O2 Si1 in R3̄, rhombohedral was studied in r2SCAN, where its formation energy equals -3.01 eV/atom. As measured, O2 Si1 (alpha quartz, P3121) has a formation enthalpy of -910.94 kJ/mol.
Within PBE, I1 Se1 Y1 in Pmmn, orthorhombic is found to have a formation energy of -1.73 eV/atom.
O3 Sr1 Zr1 in Pnma, orthorhombic was studied in r2SCAN, where its formation energy equals -3.59 eV/atom. Experiment gives it a formation enthalpy of -1767.3 kJ/mol (298 K).
Br1 Ga1 I3 Na1 in P2₁/c, monoclinic was studied in r²SCAN+rVV10, where its formation energy equals -0.96 eV/atom.
I6 Li3 Y1 in C2, monoclinic was studied in r²SCAN+rVV10, where its formation energy equals -1.47 eV/atom.
Within r2SCAN, La1 Na1 S2 in R3̄m, rhombohedral is found to have a formation energy of -2.13 eV/atom.
P3 Te1 Zr4 in P6₃/mmc, hexagonal was studied in r2SCAN, where its formation energy equals -1.43 eV/atom.
Within r²SCAN+D4, Lu2Cu2Se3S in P21/m is found to have a formation energy of -1.40 eV/atom.
Bi2 Fr2 Sn1 in Cccm, orthorhombic was studied in r²SCAN+rVV10, where its formation energy equals -0.36 eV/atom.
orthorhombic antiperovskite Ca₃PN was studied in r²SCAN+rVV10, where its formation energy equals -1.28 eV/atom.
Br6 Na3 Sc1 in P3̄1c, trigonal was studied in r2SCAN, where its formation energy equals -1.87 eV/atom.
Within r2SCAN, Au1 Cd1 La1 in P6̄2m, hexagonal is found to have a formation energy of -0.73 eV/atom.
Ca3 O4 Pd1 in C2/m, monoclinic was studied in r2SCAN, where its formation energy equals -2.50 eV/atom.
LaIr2Si2 in I4/mmm was studied in PBEsol, where its formation energy equals -1.07 eV/atom.
Mg2 S4 Se1 Zn3 in I4̄m2, tetragonal was studied in HSE06, where its formation energy equals -1.16 eV/atom.
Within HSE06+D3, Cl4 Na1 Sc1 in P2/m, monoclinic is found to have a formation energy of -2.29 eV/atom.
Pd2 Se3 Te3 in R3̄m, rhombohedral was studied in r²SCAN+rVV10, where its formation energy equals -0.13 eV/atom.
Within r2SCAN, Ca1 Pd1 Sr3 in Pm3̄m, cubic is found to have a formation energy of -0.26 eV/atom.
Within r2SCAN, LaAgZnAsP in P3m1 is found to have a formation energy of -0.84 eV/atom.
Within r2SCAN, Cr2 Se4 Ti1 in C2/m, monoclinic is found to have a formation energy of -1.01 eV/atom.
Lu1 O2 Rb1 in I4̄2d, tetragonal was studied in r2SCAN, where its formation energy equals -2.84 eV/atom.
Within r2SCAN, Bi1 In1 Mg2 O6 in R3, rhombohedral is found to have a formation energy of -1.99 eV/atom.
Lu1 Mg1 Pt1 Rh1 in F4̄3m, cubic was studied in PBEsol, where its formation energy equals -0.86 eV/atom.
Within r²SCAN+rVV10, Ag1 Cu1 I1 La2 in P6̄m2, hexagonal is found to have a formation energy of -0.63 eV/atom.
MgNb2H4 in R-3m was studied in r2SCAN, where its formation energy equals -0.15 eV/atom.
Within r²SCAN+rVV10, F7 Zn3 in I4̄m2, tetragonal is found to have a formation energy of -2.30 eV/atom.
KAg2AuO2 in Ibam was studied in r2SCAN, where its formation energy equals -0.51 eV/atom.
Within r2SCAN, Be2 Cu1 Ir1 in P4/mmm, tetragonal is found to have a formation energy of -0.42 eV/atom.
cubic Laves phase HfFe₂ was studied in r2SCAN, where its formation energy equals -0.26 eV/atom.
Within PBEsol, C4 Os1 Sc3 in Immm, orthorhombic is found to have a formation energy of -0.51 eV/atom.
La1 Pb3 Te4 in Pm3̄m, cubic was studied in r²SCAN+rVV10, where its formation energy equals -0.79 eV/atom.
Sc4Ni3 in I4/mmm was studied in r2SCAN, where its formation energy equals -0.39 eV/atom.